Calculated properties

crystal & symmetry & case & theory & remark & largest moment on an atom in LDA [μB] \\
\hline
HoO$_{3}$Ti & Pnma & compare: elements & DFT (LDA) & 4f moments left out & 0.51 \\